According to r2SCAN+rVV10, NbTi2SSe5 [P3m1] (+3% biaxial strain in the (0001) plane) has a unit-cell parameter a of 3.610 angstrom, a length of lattice vector c of 17.95 angstrom, a density of 5.045 g cm⁻³, an average nearest-neighbor distance of 2.562 angstrom, a shortest bond length from Se to its first coordination sphere of 2.563 angstrom and a longest Se bond length in the first coordination shell of 2.625 angstrom.
According to PBEsol+DMFT, MnPtRu₂ [Pmmm] has a largest screened d-shell local moment in the paramagnetic phase of 1.366 μB, a largest instantaneous d-shell moment m_inst of 2.483 μB and a quasiparticle mass enhancement of 1.822.
According to rVV10, HfO₈Ti₃ [P422] has a mean atomic volume of 10 Å³ per atom.
According to PET-MAD-S 1.6 (machine-learned potential), Cd₄Cu₃ [I4/mmm] has a Voigt–Reuss–Hill shear modulus of 21.13 GPa, a Hill Young's modulus EH of 58.38 GPa, an elastic stiffness c11 of 100.1 GPa, an elastic stiffness c12 of 80.05 GPa, an elastic stiffness c13 of 74.85 GPa and an elastic stiffness c33 of 86.65 GPa.
According to LDA, CaCl₄Ge [C2/m] has a mean atomic volume of 24 Å³ per atom.
At the PET-MAD-S 1.6 (machine-learned potential) level, MoP₂V [P-3m1] shows a heat of formation of -0.8 eV/atom.
At the EAM (force field) level, NiCu4Al2 [R-3m] (+1.6% uniaxial strain along [11-20]) shows an energy relative to the unstrained structure of 0.456 meV atom⁻¹ and a uniaxial stress (+ tensile, − compressive) of 0.659 GPa.
According to r2SCAN, AsMg₂N₃ [Cmc2₁] has a mean atomic volume of 12 Å³ per atom.